DFT results

compound & symmetry & functional & remark & result \\
\hline
FeGe4O4 & Ibam & r2SCAN+rVV10 & - & density of electronic states g(E) within roughly 0.4 eV on either side of the Fermi level 0.287 states/eV per atom \\
Pt6TaTi5 & Cmmm & PBEsol & - & density of electronic states g(E) within roughly 0.4 eV on either side of the Fermi level 0.884 states/eV per atom \\
MnAgI4 & C2 & LDA & not the ground state & density of electronic states g(E) within roughly 0.4 eV on either side of the Fermi level 0.636 states/eV per atom; largest on-site spin moment 3.925 Bohr magnetons \\
Fe2La3N6 & I4/mmm & r2SCAN & - & density of electronic states g(E) within roughly 0.4 eV on either side of the Fermi level 0.347 states/eV per atom; spin polarization P close to the Fermi level 11.01 %; largest on-site spin moment 2.646 Bohr magnetons \\